DFT results

Ru(0001) with a quarter monolayer of atomic oxygen adsorbed at hcp hollows in a (2×2) arrangement, C atom (bonded to 3 H and N; 1.5 Å above the adsorbate-free surface's top heavy atom) of intact adsorbed Sn(NMe2)4, coverage = 0.99/nm2
functional: r2SCAN+rVV10
remark: at best metastable, as a reacted form is lower; a bond of the surface opens
min. C-H bond distance: 1.09 angstrom
max. C-H bond distance: 1.11 angstrom
bonded C–N distance: 1.46 angstrom

gaseous ClO3F, name: fluorotrioxochlorine
functional: CCSD(T)//ωB97X-D3(BJ)
remark: not checked against measurements
vertical IE: 13.14 eV
adiabatic ionization energy: 12.95 eV
electron affinity (adiabatic): 2.51 eV
anion vertical detachment energy: 4.63 eV

gaseous OsMe, name: methylosmium
functional: ωB97M-V//ωB97X-D3(BJ)
remark: a ground state's spin is unsure
Os 5d contribution to the orbital occupied by the extra electron at the optimized anion geometry: 95 %
excess-electron orbital RMS radius (optimised anion): 1.3 angstrom

the reaction Ta(CH3O)3(NH3)* → Ta(CH3O)3* + NH3* on N-terminated ε-TaN(10-11)
functional: rev-vdW-DF2
remark: this method missed its lab check
barrier height from the adsorbed reactant to the transition state: 0.94 eV

P63mc 4H-SiC with 2.78% Al occupancy of the C sublattice (1.3×10²¹ cm⁻³), ordered array of neutral impurities on quasi-cubic (k) sites, 4 nearest-neighbor Si, pure host's r2SCAN lattice, local symmetry 3m, spin-orbit coupling neglected
functional: LAK on r2SCAN geometries
remark: not checked against measurements; another form is close in energy, and other methods may prefer it
calculated mean energy of the second-lowest minority-spin impurity band in the gap (above the valence band edge): 1.42 eV
calculated bottom of the second-lowest minority-spin impurity band in the gap (above the valence band edge): 1.11 eV
calculated top of the second-lowest minority-spin impurity band in the gap (above the valence band edge): 2.05 eV
filling of the second-lowest minority-spin impurity band in the gap: 81 %
share on Al of the second-lowest minority-spin impurity band in the gap: 22 %
projected weight on the aluminum dopant's neighbours of the second-lowest minority-spin impurity band in the band gap: 32 %

the gas-phase reaction MoEt6 → MoEt5 + Et
functional: ωB97M-V//PBE0-D3(BJ)
bond dissociation energy at 298 K (as an enthalpy): 79.2 kJ mol⁻¹
Gibbs energy change on reaction at 298 K and 1 bar: 13 kJ mol⁻¹
Gibbs energy change on reaction at 500 K and 1 bar: -32 kJ mol⁻¹
Gibbs energy change on reaction at 700 K and 1 bar: -76 kJ mol⁻¹

reduced-density amorphous InGaZnO4 (ρ = 4.75 g cm⁻³), In atom (bonded to 5 O; 3.57 Å from the defect) at interstitial H (charge -1; as H on metal; nearest metals Ga at 1.7 Å, In at 2.0 Å, In at 2.4 Å, In at 3.2 Å and Ga at 3.4 Å)
functional: r²SCAN
remark: not checked against measurements; a learned potential made the glass; usually not the lowest form at this charge; without the cell's charged background, about 0.2 eV higher per unit of positive charge; with the core hole its sign may differ
initial-state contribution to the In 1s binding energy shift from the average over In atoms in the defect-free film: -0.26 eV
defect-induced initial-state shift in the In 1s binding energy of the same atom: -0.06 eV

free-standing (100) slab of monoclinic (P21/c) ZrO2 with 6 cation layers, 2x1 slab supercell without adsorbates
functional: one-shot HSE06 on r2SCAN+rVV10 orbitals and geometries
remark: not checked against measurements; the k-mesh can miss a band edge
two-surface average ionization energy (IE): 8.26 eV
electron affinity E_vac − E_C (avg. of both sides): 3.16 eV
calculated band-gap energy (counting any surface states): 5.10 eV